Computed values

Crystal; Space group; System; Theory; Remark; Result
rhombohedral La2MgVO6; R-3; -; DFT (r2SCAN); the magnetic order is undecided; "maximum local moment m_max 0.77 μB; magnetization 0.10 T; energy change from FM to the most stable non-FM ordering -4 meV per magnetic atom"
monoclinic Al31Ge16BS16; P2; -; r2SCANh; -; net magnetic moment μ 0.00 μB per atom
W18Se35S; P3m1; -; r2SCAN+rVV10; -; bulk elastic modulus 52 GPa
(112)-oriented orthorhombic Zr4ZnGa3 surface; Pmm2; -; DFT (r2SCAN); -; E_surf 1.83 J m-2
monoclinic hafnium tritelluride (HfTe3); P21/m; scheme: MBD-FI, parts: layers; HSE06+TS; -; HSE06+TS exfoliation energy 29.5 meV/Å^2
TlTi4S8; R-3m; -; DFT (r2SCAN); -; "elongation of the Wulff shape 1; Wulff shape flatness 3.96; proportion of the equilibrium particle surface occupied by the dominant facet type 55 %; mean surface energy of the equilibrium morphology 0.199 J m-2; nanoparticle formation energy (size 5 nm) -1.391 eV per atom"
orthorhombic InGaAl2O6; Pna21; -; DFT (r2SCAN); -; cell volume per atom 10.3 Å³/atom
tetragonal CeScSi; I4/mmm; temperature: 1600; PET-OMat, by classical dynamics at 300 K; -; linear expansion coefficient α at 300 K from uMLIP molecular dynamics 10.9 ppm/K
ThHf2N3; P-3m1; -; DFT (r2SCAN); -; bulk elastic modulus 228 GPa
PtS; P42/mmc; neutral S vacancy; DFT (r2SCAN); -; total magnetic moment change ΔM upon vacancy formation 0.00 μB
hexagonal V2SiC; P63/mmc; -; r2SCAN, for its lowest face; -; "γs 2.05 J m-2; work function 4.10 eV"
hexagonal Ti3Rh2In3; P-62m; -; DFT (r2SCAN); -; calculated band gap 0.00 eV